Computed values

When MoO2Br2 adsorbed on a full inhibitor layer of butanethiol (bound by BuSH → C4H9S* + ½ H2; 6.1 per nm²) on clean (110) surface of tungsten (in-plane cell area 1.48 nm², pressure of the gas 10 Pa) is calculated with transition-state theory on r2SCAN+rVV10 (remark: not checked against measurements; the adsorbed precursor is ionized, so this holds only at about one per cell; with estimated vibrations), the lg θ_eq for molecular adsorption at 400 °C, with no reactions considered is -8.1.
When HfCl4 adsorbed on a full inhibitor layer of butanoic acid (bound by nPrCOOH → C4H7O2* + ½ H2; 6.1 per nm²), less one molecule per cell, on clean (111) surface of copper (in-plane cell area 1.48 nm², pressure of the gas 10 Pa) is calculated with transition-state theory on rev-vdW-DF2//r2SCAN+rVV10 (remark: not checked against measurements; it binds more strongly between the inhibitors; rates may be too high at low temperature; with estimated vibrations), the lg θ_eq for molecular adsorption at 250 °C, with no reactions considered is -10.7.
When MoCl5 adsorbed on a full inhibitor layer of pyridine (bound by pyridine → C5H4N* + H*; 2.0 per nm²) on amorphous MoO3 with 4.1 × 10¹⁴ OH/cm² (model of Mo native oxide) (in-plane cell area 1.46 nm², pressure of the gas 10 Pa) is calculated with transition-state theory on HSE06-D3(BJ)//r2SCAN+rVV10 (remark: not checked against measurements; its electronic state is in doubt; one patch of a glass that a learned potential made; with estimated vibrations), the lg θ_eq for molecular adsorption at 400 °C, with no reactions considered is -0.4.
We ran transition-state theory on optB88-vdW//r2SCAN+rVV10 on H2 adsorbed on disordered RuO2 layer on Ru(0001), with 3.8 OH per nm² (a model of ruthenium's native oxide), carrying the product of O-H* + MoOCl4 → O-MoOCl3* + HCl (in-plane cell area 1.57 nm², pressure of the gas 10 Pa) (remark: not checked against measurements; its electronic state is in doubt; one patch of a glass that a learned potential made) and found that its lg θ_eq for molecular adsorption at 250 °C, with no reactions considered is -8.5.